Compound; System; Functional; Remark; Result
Ge(110), with one H on each top Ge atom; etch step (*Ge)(*GeH)2GeH + HF(g) + NH3(g) → (*Ge)(*GeH)2GeF + H2(g) + NH3(g) (HF replacing H, with NH3 as the proton's relay), 1.36 nm² cell; HSE06-D3(BJ)//r²SCAN+rVV10; its k-points omit Γ, so the gap may be too wide; E_LUMO of the reacted slab (E_vac = 0, any gas product removed) -2.88 eV
Si(111) with a single hydrogen atom chemisorbed on each first-layer silicon atom; etch step (*Si)GeH2F + H2O(g) → *SiH + GeH2F(OH)(g) (H2O breaking the last Ge-Si back bond), simulation box with 1.15 nm² in-plane area; HSE06-D3(BJ)//r²SCAN+rVV10; its k-points omit Γ, so the gap may be too wide; E_LUMO of the reacted slab (E_vac = 0, any gas product removed) -3.42 eV
dimer-reconstructed (100) face of Si0.5Ge0.5 with OH bound to each dimer's silicon atom and H to its germanium partner, alternating sides along the row; etch step (*Ge)(*GeH)(*Si)Si(OH) + HF(g) + H2O(g) → (*GeH)(*Si)SiF(OH) + *GeH + H2O(g) (HF breaking the Si-Ge back bond, with H2O as the proton's relay), scission of the 2.39 Å bond at the Si center initially coordinated by one O (1.66 Å), one Si (2.36 Å) and two Ge (2.39, 2.47 Å), 1.22 nm² cell; HSE06-D3(BJ)//r²SCAN+rVV10; "its k-points omit Γ, so the gap may be too wide; one random arrangement of the alloy"; E_LUMO of the reacted slab (E_vac = 0, any gas product removed) -3.08 eV
AlN(10-10) with all outermost Al and N atoms singly capped by F and H respectively; etch step *AlF + *NH + HF(g) + HF(g) → *AlF-F + *NH-H + HF(g) (HF splitting its H-F bond over AlF and NH, with a second HF as the proton's relay), simulation box with 0.93 nm² in-plane area; HSE06-D3(BJ)//r²SCAN+rVV10; -; E_LUMO of the reacted slab (E_vac = 0, any gas product removed) -3.05 eV
amorphous InGaZnO4 with 6.9 OH per nm²; reaction OH* + N2H4 → NHNH2* + H2O (surface group's replacement), 1.16 nm² cell; HSE06-D3(BJ)//r²SCAN+rVV10; one patch of a glass that a learned potential made; post-reaction slab LUMO (vs. vacuum, any volatile product removed) -3.01 eV
(101) face of α-cristobalite (SiO2) bearing 4.9 single silanols (≡Si–OH) per square nanometre; "reaction O-GaMe2* + NH2 → O-GaMe(CH2)* + NH3 (hydrogen abstraction by a radical; following O-H* + GaMe3 → O-GaMe2* + CH4; the grafted Ga is bonded to one O and one OH of the surface), simulation box cross-sectional area: 1.63 nm2"; HSE06-D3(BJ)//r²SCAN+rVV10; -; post-reaction slab LUMO (vs. vacuum, any volatile product removed) -2.60 eV
4H-SiC(0001), with one H on each top Si atom; etch step (*C)3SiH + CF3(g) → (*C)3Si• + CHF3(g) (CF3• taking H), 0.98 nm² cell; HSE06-D3(BJ)//r²SCAN+rVV10; on the hexagonally stacked one of this polytype's two terraces; E_LUMO of the reacted slab (E_vac = 0, any gas product removed) -3.42 eV
β-Si3N4(0001) with NH2 at 6.0 × 10¹⁴ cm⁻² and NH at 6.0 × 10¹⁴ cm⁻²; "reaction N-SiH2Cl* + NH2 → N-SiHCl* + NH3 (hydrogen abstraction by a radical; following N-H* + SiH2Cl2 → N-SiH2Cl* + HCl; the grafted Si is bonded to one NH of the surface), simulation box cross-sectional area: 1.50 nm2"; HSE06-D3(BJ)//r²SCAN+rVV10; -; post-reaction slab LUMO (vs. vacuum, any volatile product removed) -2.55 eV
NH2/H-terminated GaN(10-10) (one NH2 per surface Ga, one H per surface N); "reaction N-GaMe2* + NH2 → N-GaMe(CH2)* + NH3 (hydrogen abstraction by a radical; following N-H* + GaMe3 → N-GaMe2* + CH4; the grafted Ga is bonded to one N and one NH2 of the surface), simulation box cross-sectional area: 0.99 nm2"; HSE06-D3(BJ)//r²SCAN+rVV10; -; post-reaction slab LUMO (vs. vacuum, any volatile product removed) -2.28 eV
hydroxylated monoclinic HfO2(-111), with 2.3 terminal OH and 2.3 bridging OH per nm²; reaction O-H* + AlMe2Cl → O-AlMeCl* + CH4 (first ligand exchange), simulation box cross-sectional area: 1.31 nm2; HSE06-D3(BJ)//r²SCAN+rVV10; -; post-reaction slab LUMO (vs. vacuum, any volatile product removed) -1.96 eV
chlorinated α-Al2O3(0001), with 5.1 terminal Cl and 5.1 bridging OH per nm²; etch step *AlCl + *OH + HF(g) + HF(g) → *AlCl-F + HF(g) + H2O(g) (HF turning OH into H2O, with a second HF as the proton's relay), 1.37 nm² cell; HSE06-D3(BJ)//r²SCAN+rVV10; -; E_LUMO of the reacted slab (E_vac = 0, any gas product removed) -2.63 eV